DFT results

According to GAM, the (11-20) surface of FeCo4Ni3 in R3m (4.9 Å film) has a calculated band gap of 0.00 eV.

According to PBEsol, Y4CSe2 in Cmmm, No. 65 has a volume of 24.1 Å³/atom.

According to PET-MAD-S 1.6 (machine-learned potential), V3SiGe5 in C2, No. 5 has a volume of 14.0 Å³/atom.

According to HSE06, the (001) face of potassium hexabromoosmate(IV) in C2/m, No. 12 (11.9 Å thick film) has an ionization energy of 6.02 eV.

At the HSE06 level, Nb5W3 in P4/mmm shows a density of states within about 0.4 eV of the Fermi level of 0.787 states/eV per atom.

According to r²SCAN, a neutral Mg antisite on the Co site in magnesium cobalt hydride in P4/nmm, No. 129 (periodic cell with 32 atoms) has a mean outward shift of the defect site's first shell of neighbours of 0.231 Å and a largest shift of a host atom of 0.415 Å.

According to HISS+SOC, the (100) Cs2HgClBr3 surface in Immm, No. 71 (5.4 Å thick film) has an ionization energy of 6.39 eV.

According to SevenNet-l3i5 (machine-learned potential), a Si dopant on a C site in Y6In2C in Fm-3m, No. 225 (on 1 of 4 sublattice sites) has a substitution energy of 1.77 eV.

According to PBEsol, ScRhPt2 in C2/m, No. 12 has an elastic Debye temperature of 380.2 K.

At the PBEsol+DMFT level, a Ta dopant on a Nb site (5-fold site) in Hf2Nb2CN2 in Imm2, No. 44 (25% Ta doping) shows a largest lasting moment of a d shell in the paramagnet of 0.098 μB and a largest instantaneous moment of a d shell of 1.683 μB.

According to r²SCAN, the (0001) surface of YBiO3 in R-3 (4.9 Å film) has a surface energy of 1.48 J/m2.

According to PBEsol, Hf4Ag3AuCu16 in P-43m, No. 215 has a volume of 13.5 Å³/atom.

According to r²SCAN, Pd6BC in P312 has a volume of 13.2 Å³/atom.

At the r²SCAN level, an As dopant on a P site in Hg2SnSiP4 in I-4, No. 82 (on 1 of 16 sublattice sites) shows a substitution energy of 0.07 eV.

According to r2SCAN+D3(BJ), a sheet of YbOBr in P4/nmm (2 layers) (remark: doubtful) has a mean distance to the nearest neighbour of 2.501 Å, a height between the outermost atoms of 14.09 Å and a mean spacing of the layers of 8.468 Å.

According to PET-OMat-S (machine-learned potential), the (100) Ce2Pd2Pb surface in P4/mbm, No. 127 (11.7 Å thick film) has a surface energy of 0.82 J/m2.

According to r²SCAN, BaRuTeO6 in P312 has a net moment of 0.22 μB/atom.

At the EAM (force field) level, the (110) nickel surface in Fm-3m, No. 225 (12.2 Å thick film) shows a surface energy of 1.98 J/m2. As measured, Ni (Fm-3m) has a mean surface energy of 1.73 J/m².

At the r2SCAN-L level, NpOs2Si2 in I4/mmm shows a net moment of 0.68 μB/atom.

According to HISS, the (10-10) CaZnGe surface in P-62m, No. 189 (11.9 Å thick film) has a calculated band gap of 0.00 eV.

According to PBEsol, RuPt in R-3m has a density of states within about 0.2 eV of the Fermi level of 0.959 states/eV per atom and a mean Fermi velocity of 5.294 10⁵ m/s.

According to HSE06, the (100) IrSnSe surface in P21/c, No. 14 (11.8 Å thick film) has an electron affinity of 3.82 eV.

According to BLYP, TaCu3 in P4/mmm, No. 123 has a density of states within about 0.4 eV of the Fermi level of 0.598 states/eV per atom.

According to PBEsol, the (11-20) surface of FrCrSe2 in R-3m (5.8 Å film) has a largest spin moment on one atom of 3.023 μB.